Computed values

When Mg2Ga2N (space group P-3m1, #164) is calculated with r2SCAN+rVV10, the width of the hyperbolic range of photon energy is 1.03 eV, the chroma C* is 2, the lightness L* is 86, the redness a* is -2, the yellowness b* is 0.00 and the least plasma energy over polarisations is 3.07 eV.
When RhPdSi (space group P-62m, #189) is calculated with r2SCAN, the width of the hyperbolic range of photon energy is 0.00 eV, the chroma C* is 2, the lightness L* is 75, the redness a* is 2, the yellowness b* is 1 and the least plasma energy over polarisations is 4.12 eV.
We ran r2SCAN on ScIrSi (space group Pnma, #62) and found that its width of the hyperbolic range of photon energy is 0.00 eV, its lightness L* is 73, its least plasma energy over polarisations is 1.50 eV, its plasmonic quality −ε1/ε2 at 633 nm is 0.00, its reflectance at 633 nm is 45 % and its transmittance of daylight through a film 10 nm thick is 25 %.
We ran r2SCAN on YPt (space group Pm-3m, #221) and found that its width of the hyperbolic range of photon energy is 0.00 eV, its chroma C* is 17, its lightness L* is 75, its redness a* is -2, its yellowness b* is 17 and its least plasma energy over polarisations is 7.08 eV.
When YPtAl (space group Pnma, #62) is calculated with r2SCAN, the width of the hyperbolic range of photon energy is 0.00 eV, the chroma C* is 4, the lightness L* is 76, the redness a* is 4, the yellowness b* is 1 and the least plasma energy over polarisations is 2.86 eV.
When LuOsSi (space group Pnma, #62) is calculated with r2SCAN, the width of the hyperbolic range of photon energy is 0.00 eV, the chroma C* is 2, the lightness L* is 72, the redness a* is 1, the yellowness b* is 2 and the least plasma energy over polarisations is 2.07 eV.
When HfRh3 (space group Pm-3m, #221) is calculated with r2SCAN, the width of the hyperbolic range of photon energy is 0.00 eV, the chroma C* is 20, the lightness L* is 77, the redness a* is 20, the yellowness b* is 0.00 and the least plasma energy over polarisations is 6.14 eV.
When KCdSn (space group P6_3/mmc, #194) is calculated with r2SCAN+rVV10, the width of the hyperbolic range of photon energy is 0.68 eV, the chroma C* is 9, the lightness L* is 68, the redness a* is -8, the yellowness b* is -4 and the least plasma energy over polarisations is 2.91 eV.